Calculated properties

Calculations on WCoNi2Si8 (P4mm) with PW91 yield a DOS near EF (about ±0.4 eV) of 0.298 states/eV per atom.

Calculations on Zr4WC5 (R-3m) with DFT-r2SCAN yield a length of lattice vector a of 3.275 angstrom, a c-axis lattice parameter of 40.17 angstrom, a ρ of 8.130 g cm⁻³, an average nearest-neighbor distance of 2.300 angstrom, a shortest C nearest-neighbour distance of 2.231 angstrom and a maximum distance from C to its first-shell neighbors of 2.352 angstrom.

With DFT-PBE, we obtain for hexagonal TiAl (titanium aluminide) (P6̄m2, #187) (+3% biaxial strain in the (0001) plane, other dimensions held) a lowest zone-center optical phonon frequency (negative if imaginary) of 172.5 cm^-1.

With GFN1-xTB (tight binding), we obtain for tetragonal Al2 As4 B1 Ga1 (P4̄2m, #111) (+1.2% biaxial strain in the (001) plane) an E(ε) − E(0) of 1.843 meV/atom and an average in-plane stress (σxx + σyy)/2 (tensile > 0) of 1.223 GPa.

With DFT-PBEsol, we obtain for trigonal C1 N1 Nb1 Ta1 (P3m1, #156) (-0.75% uniaxial strain along [0001]) a mean strain normal to the load axis of 0.355 %.

With HSE06@PBE, we obtain for orthorhombic Mg1 Se3 Zn2 (Imm2, #44) (+1.5% uniaxial strain along [001]) a theoretical minimum direct band gap of 2.632 eV.

Calculations on orthorhombic FeGe₂ (iron digermanide) (Fmmm, #69) (-1% biaxial strain in the (110) plane) with CHGNet 0.3.0 (machine-learned potential) yield an E(ε) − E(0) of 0.949 meV/atom and an average in-plane stress (σxx + σyy)/2 (tensile > 0) of -1.061 GPa.

With DFT-PBEsol, we obtain for orthorhombic Hf1 O8 Si2 Zr1 (C222, #21) a theoretical minimum direct band gap of 3.663 eV.